Computed values

formula & case & functional & minimum bond length from adsorbed-species chlorine to surface rhodium [Å] \\
\hline
atomic Cl adsorbed on Si-terminated MnP-type RhSi(011) (axes b < a < c) precovered with 8.8 Cl per nm² & 1.58 nm² cell & rev-vdW-DF2 & 2.44 \\